Calculated properties

Within CCSD(T)//ωB97X-D3(BJ), the gas-phase dissociative electron attachment e⁻ + ZrCl4 → ZrCl3⁻ + Cl (remark: not checked against measurements; a ground state's spin is unsure) is found to have a thermochemical threshold energy at 0 K of 3.43 eV. solid SiH3I (molecular crystal, space group P21/c, 4 formula units per primitive cell) was studied in rev-vdW-DF2 (remark: this method missed its lab check on differences between like compounds), where its change in zero-point energy on sublimation equals -2.1 kJ/mol. the gas-phase reaction IrCl(CO)2 + NH3 → Ir(NH2)(CO)2 + HCl was studied in ωB97M-V//PBE0-D3(BJ) (remark: not checked against measurements), where its reaction enthalpy at 298 K equals 55.5 kJ/mol, its Gibbs energy of reaction at 298 K and 1 bar equals 58 kJ/mol, its Gibbs energy of reaction at 500 K and 1 bar equals 59 kJ/mol and its Gibbs energy of reaction at 700 K and 1 bar equals 59 kJ/mol. the SiCl₃CH₃* → CH₃* + SiCl₃* reaction on silicon-terminated PtSi(011) (axes b < a < c) was studied in RPBE//rev-vdW-DF2 (remark: the reactant is unbound in this method, so this means little), where its activation barrier from the adsorbed reactant equals 1.89 eV. The reaction O-H* + SiH3(NSi2H6) → O-SiH2(NSi2H6)* + H2 (first ligand exchange) on α-cristobalite SiO₂(101) with a single-silanol density of 4.9 nm⁻² (A_cell = 1.63 nm²) was studied in transition-state theory on HSE06-D3(BJ)//r2SCAN+rVV10 with a CCSD(T) cluster correction (remark: r2SCAN+rVV10 missed its lab check on barriers), where its log10 of the rate of crossing the barrier in s⁻¹ (from the gas at 1 Torr, per free site, 100 °C) equals -13.5, its log10 of the rate of crossing the barrier in s⁻¹ (from the gas at 1 Torr, per free site, 200 °C) equals -10.7, its log10 of the rate of crossing the barrier in s⁻¹ (from the gas at 1 Torr, per free site, 300 °C) equals -8.9, its log10 of the rate of crossing the barrier in s⁻¹ (from the gas at 1 Torr, per free site, 400 °C) equals -7.6, its log10 of the rate constant of crossing the barrier in s⁻¹ (from the adsorbed state, 100 °C) equals -9.6 and its log10 of the rate constant of crossing the barrier in s⁻¹ (from the adsorbed state, 200 °C) equals -5.2. An O atom (neighbours Ga at 1.82 Å (which has 4 O), Zn at 1.99 Å (4 O), In at 2.10 Å (5 O)) in amorphous InGaZnO4 of low density (5.53 g/cm³) (defect-free, quenched sample 2, 1 eV broadening, energy scale calibrated to ZnO's measured peak) was studied in r2SCAN with half a core hole (remark: such values missed their lab check; a learned potential made the glass), where its onset of the O K-edge absorption (where the cross-section reaches 0.25 Mb) equals 531.51 eV, its centroid of the O K-edge absorption (over 528 to 548 eV) equals 538.86 eV, its peak energy of the O K-edge absorption (1st of 4 peaks) equals 534.2 eV, its peak energy of the O K-edge absorption (2nd of 4 peaks) equals 536.3 eV, its peak energy of the O K-edge absorption (3rd of 4 peaks) equals 539.4 eV and its peak energy of the O K-edge absorption (4th of 4 peaks) equals 545.4 eV. Within LAK on r2SCAN geometries, an O atom (bonded to 2 In and 2 Zn at 2.00 to 2.16 Å) in amorphous In-Zn oxide (In:Zn = 1:3) (defect-free, quenched sample 1) (remark: such values missed their lab check; a learned potential made the glass) is found to have a quadrupole coupling C_Q of ¹⁷O of -1.12 MHz. the reaction CH3N* → CH3* + N* on Si-terminated IrSi(011) (axes b < a < c) was studied in harmonic transition-state theory on optB88-vdW//rev-vdW-DF2 (remark: the same calculation in rev-vdW-DF2 missed its lab check on barriers), where its log10 of the forward rate constant in s⁻¹ (200 °C) equals -8.0, its log10 of the forward rate constant in s⁻¹ (300 °C) equals -4.3, its log10 of the forward rate constant in s⁻¹ (400 °C) equals -1.7 and its log10 of the backward rate constant in s⁻¹ (300 °C, per site at unit coverages) equals -5.2. Within ωB97M-V//ωB97X-D3(BJ), the gas-phase dissociative electron attachment e⁻ + Sb(iPr)Cl2 → SbCl2⁻ + iPr (remark: not checked against measurements; a ground state's spin is unsure) is found to have a thermochemical threshold energy at 0 K of 0.39 eV. WSi₂ (I4/mmm) (C11b, shear along [11̄1] on (110) superimposed on a constant 8 GPa hydrostatic pressure, remaining stresses relaxed, stress and strain zeroed at the hydrostatic state) was studied in RPBE, where its true shear stress (at 1.4% shear strain) equals 2.79 GPa, its true shear stress (at 3.5% shear strain) equals 6.89 GPa, its true shear stress (at 7% shear strain) equals 13.3 GPa, its true shear stress (at 10.5% shear strain) equals 18.7 GPa, its true shear stress (at 14% shear strain) equals 23.2 GPa and its true shear stress (at 17.5% shear strain) equals 26.6 GPa. the gas-phase reaction Zr2I8 → 2 ZrI4 was studied in rev-vdW-DF2//PBE0-D3(BJ) (remark: not checked against measurements), where its dissociation enthalpy at 298 K equals 19.9 kJ/mol. An H atom (neighbours In at 1.85 Å (which has 3 O), In at 1.95 Å (4 O); nearest O at 2.51 and 2.51 Å) at an O vacancy holding two H (charge 0; as two H on metals; the missing O was bonded to 3 In; nearest metals In at 1.7 Å, In at 2.3 Å, In at 2.3 Å, In at 3.1 Å and In at 3.6 Å) in amorphous In-Ga-Zn-O (In:Ga:Zn = 10:1:1) was studied in r²SCAN (remark: such values missed their lab check, which had only other elements; a learned potential made the glass), where its quadrupole coupling C_Q of ²H equals 0.048 MHz and its field-gradient asymmetry η equals 0.23. Within r2SCAN+rVV10, Hf(NMe2)4 adsorbed on a free monolayer of MoS2 (associative (non-dissociative) adsorption at 0.72 nm⁻²) is found to have a net Bader charge on the adsorbate of 0.11 e and a vacuum level shift on adsorption of -0.33 eV. The removal of one surface atom as H2O(g) on hydroxylated m-ZrO₂(1̄11) (4.5 bridging OH/nm²) after adsorption of 1.5 HF/nm² (1.33 nm² slab cell) was studied in r2SCAN+rVV10 (remark: not checked against measurements; a rebuilt layer, which a real surface needn't reach; an upper bound), where its removal energy (at the easiest site found, with any ligands taken from the surface) equals 1.23 eV. the gas-phase electron-impact dissociative ionization e + RuH₂(CO)₃ → RuH(CO)₃⁺ + H + 2e was studied in r2SCAN-D4//ωB97X-D3(BJ) (remark: not checked against measurements), where its thermochemical threshold energy at 0 K equals 10.34 eV. The reaction Ge2H6(g) → Ge2H5* + H* (dissociative adsorption) at the two atoms of one dimer (bare Ge and bare Ge) on 2×1-reconstructed clean Ge(001) (in-plane supercell area 2.56 nm²) was studied in transition-state theory on RPBE//r2SCAN+rVV10 (remark: r2SCAN+rVV10 missed its lab check on barriers), where its log10 of the rate of crossing the barrier in s⁻¹ (from the gas at 1 Torr, per free site, 300 °C) equals -5.6, its log10 of the rate of crossing the barrier in s⁻¹ (from the gas at 1 Torr, per free site, 400 °C) equals -4.6 and its log10 of the rate of crossing the barrier in s⁻¹ (from the gas at 1 Torr, per free site, 500 °C) equals -3.8. An O atom (in C4H10AlO; bonded to C and Al, and to W of the surface) of reacted AlMe2(OiPr) (split into C4H10AlO (on W) and CH3 (on W)) on pristine W(110) (surface coverage 0.88 nm⁻²) was studied in r2SCAN+rVV10 (remark: other products may be lower), where its bond length O-C equals 1.45 Å, its bond length O-Al equals 1.82 Å, its bond length O-W (to the surface) equals 2.13 Å and its height above the adsorbate-free surface's top heavy atom equals 2.3 Å. the gas-phase dissociative ionization e⁻ + AuMe(N2) → AuMe + N2⁺ + 2 e⁻ was studied in B2GP-PLYP-D3(BJ)//ωB97X-D3(BJ) (remark: not checked against measurements), where its thermochemical threshold energy at 0 K equals 16.19 eV. Hf on Mo's site at the top of the slip by 1/2[1-11] on (110) in Mo (Im-3m) was studied in r²SCAN, where its Bader charge of Hf (on the site nearest the fault plane) equals 1.18 e, its distance from Hf to its nearest atom (on the site nearest the fault plane) equals 2.786 Å, its Bader charge of Hf (far from the fault) equals 1.18 e, its distance from Hf to its nearest atom (far from the fault) equals 2.778 Å and its relaxation volume (far from the fault) equals 4.1 Å³. Within r2SCAN+rVV10, a surface O atom (bonded to Ta, and to Al of the adsorbate; 1.2 Å below the adsorbate-free surface's top heavy atom) beside the adsorbed product of the step O-H* + AlMe3 → O-AlMe2* + CH4 on amorphous Ta₂O₅ bearing 4.7 OH groups per square nanometer (surface coverage 0.79 nm⁻²) (remark: one small patch, and a learned potential made the glass; the surface is metastable, as it has a lower form; the product may have lower forms) is found to have a bond length O-Ta of 1.83 Å and a bond length O-Al (to the adsorbate) of 1.81 Å. Within HSE06, interstitial O near the interface of amorphous HfO2 on amorphous In3GaZn2O8 (5.8 Å into the amorphous In3GaZn2O8 from interface 2, bonded to 1 O at charge +2, bonded to 1 Ga + 2 In + 1 Zn at charge -2) (remark: one site in one model; the defect moves or rebonds away from this site) is found to have a net spin moment (charge state 0) of 0.00 μB, a length of the O atom's shortest bond, to Ga (charge state 0) of 1.885 Å and an intrinsic atomic orbital (IAO) charge of the O atom (charge state 0) of -0.93 e. An O atom (bonded to 2 In and 1 Ga; 2.79 Å from the defect) at an O vacancy (charge 0; the missing O was bonded to 2 In and 1 Ga; nearest metals In at 1.6 Å, In at 1.8 Å, Ga at 2.8 Å, In at 3.2 Å and In at 3.9 Å) in amorphous In-Ga-Zn-O (In:Ga:Zn = 4:1:1) was studied in r²SCAN (remark: such values missed their lab check; a learned potential made the glass; includes a lasting rearrangement of the glass), where its quadrupole coupling C_Q of ¹⁷O equals -4.20 MHz and its field-gradient asymmetry η equals 0.77. Within DD-r2SCAN + one-dimensional multiphonon theory with HSE06 coupling, scandium replacing hafnium in monoclinic HfO₂ (P2₁/c) (total spin moment of 1 μB in the 0 charge state and 0 μB in the -1 charge state) (remark: the same atoms are lower as another defect; the host also self-traps holes; from an extrapolated curve; near or past the s-wave limit, so it only shows fast capture; such values missed their lab check badly, and real capture can be far faster) is found to have a direct multiphonon capture cross-section at 300 K (hole capture at charge -1) of 2.9e-12 cm². [La(NH₃)(OH)(H₂O)₇]²⁺(aq) (tricapped trigonal prismatic, singlet) was studied in B3LYP-D4/C-PCM with 12 explicit outer waters, where its mean bond length from La to ammonia equals 2.729 Å, its mean bond length from La to hydroxide equals 2.520 Å, its mean bond length from La to water equals 2.703 Å, its number of hydrogen bonds donated to the outer waters equals 13 and its number of hydrogen bonds accepted from the outer waters equals 6. Within r2SCAN+rVV10, wurtzite AlN with 8.33% Ca and 8.33% Hf on the cation sublattice ((0001) film, 0% biaxial strain, one Al₄₀Ca₄Hf₄N₄₈ SQS) is found to have a mean Born effective charge of Al (perpendicular to c) of 2.57 e, a mean Born effective charge of Al (along c) of 2.72 e, a mean Born effective charge of Ca (perpendicular to c) of 2.16 e, a mean Born effective charge of Ca (along c) of 2.32 e, a mean Born effective charge of Hf (perpendicular to c) of 3.55 e and a mean Born effective charge of Hf (along c) of 4.07 e. one F atom on free-standing graphene with a single C vacancy was studied in transition-state theory on RPBE-D3(0) on r2SCAN+rVV10 geometries (remark: not checked against measurements; only between two bound sites, not for getting free; rough, by a factor of ten or more; no tunnelling), where its log10 of the rate of crossing the barrier through the sheet in s⁻¹ (from where it lands, 25 °C) equals -42.9 and its log10 of the rate of crossing the barrier through the sheet in s⁻¹ (from where it lands, 400 °C) equals -11.8. gaseous Cu(acac)(N2) (name: (acetylacetonato)(dinitrogen)copper) was studied in binary-encounter-Bethe (BEB) theory on Hartree-Fock orbitals with an ωB97M-V threshold (remark: not checked against measurements; Hartree-Fock's electronic state may differ from DFT's), where its peak total electron-impact ionization cross section equals 18.7 Å² and its electron energy at the peak of the ionization cross section equals 95 eV. Ca5Au4 (P21/c) (r2SCAN structure, axes c < a < b) was studied in r2SCAN + SOC + Boltzmann transport with a constant mean free path (remark: not checked against measurements), where its transverse orbital magnetoresistance Δρ/ρ (averaged over three axes, with field times mean free path at 100 T nm) equals 3.7 %, its transverse orbital magnetoresistance Δρ/ρ (averaged over three axes, with field times mean free path at 1000 T nm) equals 79 %, its longitudinal orbital magnetoresistance Δρ/ρ (averaged over three axes, with field times mean free path at 100 T nm) equals 1.8 % and its longitudinal orbital magnetoresistance Δρ/ρ (averaged over three axes, with field times mean free path at 1000 T nm) equals 26 %. an isolated Zn atom on H–Si(111) with one H bonded to every outermost Si atom was studied in PBEsol (remark: the same calculation in r2SCAN+rVV10 missed its lab check on barriers), where its hopping diffusion barrier in the easiest direction equals 0.021 eV. Within r²SCAN, an O atom (bonded to 1 In and 3 Zn; 3.68 Å from the defect) at interstitial H (charge +1; as a hydroxyl; nearest metals Zn at 2.4 Å, In at 2.5 Å, In at 2.8 Å, In at 3.0 Å and In at 3.1 Å) in amorphous In-Ga-Zn-O (In:Ga:Zn = 5:1:3) (remark: not checked against measurements; a learned potential made the glass; without the cell's charged background, about 0.2 eV higher per unit of positive charge; with the core hole its sign may differ) is found to have an initial-state O 1s binding-energy shift (relative to its element's mean in the defect-free film) of 0.36 eV and an initial-state O 1s binding-energy shift (relative to the same atom without the defect) of 0.22 eV. The complex formed by oxygen replacing fluorine and interstitial hydrogen in CaF₂ (Fm3̄m) (ground-state structure at each charge state q) was studied in HSE06 (remark: the pair may not be bound; an unsure charge correction; not checked against measurements), where its relaxation volume (charge +2, Fermi level at the valence band top) equals 17.7 Å³ and its relaxation volume (charge +2, Fermi level at the conduction band bottom) equals 42.1 Å³. Y2Cu2In (P4/mbm) (r2SCAN structure) was studied in HSE06 + Boltzmann transport with a constant relaxation time (remark: the same calculation in r2SCAN missed its lab check on Hall coefficients for a constant mean free path), where its ordinary weak-field Hall coefficient at 295 K (negative if electron-like) (field along a) equals 1.37 ×10⁻¹⁰ m³/C, its ordinary weak-field Hall coefficient at 295 K (negative if electron-like) (field along c) equals 3.00 ×10⁻¹⁰ m³/C and its ordinary weak-field Hall coefficient at 295 K (negative if electron-like) (averaged over directions) equals 1.91 ×10⁻¹⁰ m³/C.